Compound & Case & Functional & Remark & (+1/0) charge transition level above the VBM of amorphous In$_{3}$GaZn$_{2}$O$_{8}$ [eV] \\
\hline
N on O's site with added H near the interface of amorphous HfO2 on amorphous In3GaZn2O8 & 2.6 Å into the amorphous In3GaZn2O8 from interface 1 & HISS & one site in one model; a metastable level in HSE06; the passivant doesn't stay bonded at the defect; the same calculation in HSE06 missed its lab check & 1.35 \\